Calculated properties

compound & symmetry & system & functional & result \\
\hline
Nb2Tl & I4/mmm & - & rSCAN & V/N 19.7 Å3/atom \\
ThNI & P4/nmm & - & MACE-MPA-0+D3(BJ) (machine-learned potential) & V/N 25.6 Å3/atom \\
Sr2CdO3 & No. 71 & - & r2SCAN0 & V/N 15.4 Å3/atom \\
CdZnSeTe & Pmm2 & - & HSE06 & calculated smallest direct gap 1.450 eV \\
MgHf3N4 & Pm-3m & - & r2SCAN & E_form -1.83 eV per atom \\
KVCl6 & F-43m & - & HSE06 & E_form -1.31 eV per atom \\
Sc2N & No. 141 & - & r2SCAN & minimum optical phonon frequency ω_min at the Γ point (imaginary modes negative) 198.9 1/cm \\
V2Cu3Ir3 & No. 187 & in the unit cell of V2Ru3Ir3 & r2SCAN & phonon-induced electrical resistivity parallel to the basal plane at 300 K 56.57 μΩ-cm; phonon contribution to the c-axis resistivity at 300 K 33.34 μΩ-cm; e-ph coupling constant 0.549; electron MFP at 300 K 3.754 nm \\
BaMg3S4 & P63/mmc & - & r2SCAN & density 3.389 g/cc; average nearest-neighbor distance 2.700 angstrom; length of lattice vector a 3.853 angstrom; lattice parameter c 25.80 angstrom; average first-shell bond length around the S site 2.657 angstrom \\
ZnSc2Zr & No. 123 & - & r2SCAN+SOC & density of states N(E) averaged over approximately EF ± 0.2 eV 0.983 states/eV per atom; mean Fermi speed 2.370 10⁵ m/s \\
Sb2Se3S & No. 8 & - & LDA & mh* (harmonic average over directions) 0.320 m_0 \\
Mg2PbHgTe4 & No. 156 & - & LDA & V/N 35.1 Å3/atom \\